First-principles data

crystal & space group & system & functional & result \\
\hline
beta-Ga2O3 & C2/m & In on Ga's site next to Mg on Ga's site, charge 0, spin 1/2, on the Ga site with 6 O at a mean 2.00 Å and the Ga site with 6 O at a mean 2.00 Å, about C1 symmetry, nucleus: Ga with 6 O at 1.93 to 2.09 Å, 2.09 Å from the atom with the most spin & DD-PBE0 on HSE06 geometries & nuclear quadrupole coupling constant (NQCC) of gallium-69 20.4 MHz; site spin magnetisation (Voronoi-cell integration) -0.006 electrons \\
GaN & - & lithium–beryllium defect pair (Li_Ga–Beᵢ), charge +1, spin 1/2, about Cs symmetry, nucleus: Ga with 4 N at 1.94 to 1.95 Å, 3.49 Å from the atom with the most spin & HSE06 & nuclear quadrupole coupling constant (NQCC) of gallium-69 -2.38 MHz; asymmetry of the EFG tensor 0.62; site spin magnetisation (Voronoi-cell integration) -0.002 electrons; PAW-sphere s spin population of the atom -0.001 electrons; p-orbital spin population in the atom's PAW sphere -0.001 electrons; d-projected spin magnetization within the atom's PAW sphere 0.001 electrons \\